Computed values

Sc$_2$InGaO$_6$ (space group Cm), Cm order with 57% unlike pairs by PBE (remark: doubtful: the cells may differ in a second way, such as a distortion that only some of them made, so their differences needn't come from the stated change) => configurational energy relative to the ordered Cm structure containing 29% unlike pairs -32.07 meV/atom